{"formula": "oxygen adsorbed on Nb(110) strained by -2%", "xc": "r2SCAN (VASP)", "oxygen adsorption energy (θ = 1/4 ML) [eV]": -5.01, "adsorption energy of oxygen on increasing the coverage from 1/4 to 1/2 ML [eV]": -4.71, "work function change at 1/4 ML [eV]": -0.07, "wavenumber of the perpendicular mode of adsorbed O at 1/4 ML [cm-1]": 491}